First-principles data

| Formula | Case | Functional | Remark | Transition-state energy relative to the separately adsorbed reactants [eV] |
|---|---|---|---|---|
| Langmuir–Hinshelwood step from Ru(acac)3* and O* to Ru(CH₃C(O)CHC(CH₂)O)(acac)2* and OH* on Ru(0001) | acac: acetylacetonate | optB88-vdW//rev-vdW-DF2 | the same calculation in rev-vdW-DF2 missed its lab check; an adsorbed state has a lower form, perhaps behind a barrier; the barrier may be too low, as DFT didn't follow the whole path | 1.11 |
| elementary step MoCl₄* + H* → MoCl₃* + HCl* on Mo(321) | - | optB88-vdW//rev-vdW-DF2 | the same calculation in rev-vdW-DF2 missed its lab check; probably too high; only an estimate, as no saddle converged; a reactant or product has no intact minimum | 2.93 |
| cyclo[C(CHCH)CHCHCHCH](ads) + O(ads) → cyclo[C(CHC)CHCHCHCH](ads) + OH(ads) on Rh(111) | - | rev-vdW-DF2 | this method missed its lab check | 1.32 |
| elementary step CH₃N(C)CHCN(CH₂)CH₃* + O* → CH₃N(C)CHCN(CH)CH₃* + OH* on Co(0001) | - | rev-vdW-DF2 | this method missed its lab check | 1.04 |
| elementary step CH₂C* + O* → CHC* + OH* on W(110) | - | RPBE//rev-vdW-DF2 | a lower path, on which other bonds change too, may exist | 1.54 |
| the reaction MoO2Cl2* + Si* → MoO2Cl* + SiCl* on Mo/Si-terminated tetragonal MoSi2(110) | - | RPBE//rev-vdW-DF2 | - | 0.74 |
| elementary step Al(CH₃)₂Cl* + ScI₃* → Al(CH₃)₂ClI* + ScI₂* on Al/Sc-terminated Al₃Sc(111) | - | r2SCAN+rVV10//rev-vdW-DF2 | the same calculation in rev-vdW-DF2 missed its lab check; only an estimate, as no saddle converged | 1.37 |
| elementary step *ZnI + *H → *Zn + *HI over Cu(111) | - | RPBE//rev-vdW-DF2 | a lower minimum lies just before the saddle; only an estimate, as no saddle converged | 1.75 |
| reaction Mo(N(CH3)2)2(NH2)* + H* → Mo(N(CH3)2)(NH2)* + HN(CH3)2* on Mo/N-terminated β-Mo2N(001) | - | rev-vdW-DF2 | this method missed its lab check; the saddle is only one stage's, and another may be higher; DFT didn't follow the whole path | 1.58 |
| reaction Ir(MeCp)(chd)* + O* → Ir(cyclo[CH2CHCHCHCHCH])(MeCp)* + OH* on Ir(111) | chd: 1,3-cyclohexadiene | rev-vdW-DF2 | this method missed its lab check | 1.29 |
| reaction TiCpCl3* + SiI3* → TiCpCl2* + SiClI3* on Si-terminated C54-TiSi2(111) | - | r2SCAN+rVV10//rev-vdW-DF2 | the same calculation in rev-vdW-DF2 missed its lab check; DFT didn't follow the whole path; further bonds break past the saddle | 0.86 |
| elementary step CHCHCCHC* + O* → CCHCCHC* + OH* on Ni(111) | - | RPBE//rev-vdW-DF2 | - | 1.61 |